We ran GGA-PBEsol on K₂O₆BrCl (R3m) (uniaxial ε_[1-100] = +3.6%, ε_⊥ = 0) and found that its m_h* (harmonic average over directions) is 2.475 m_e, its total energy per atom referenced to zero strain is 2.344 meV atom⁻¹ and its uniaxial stress (+ tensile, − compressive) is 1.141 GPa.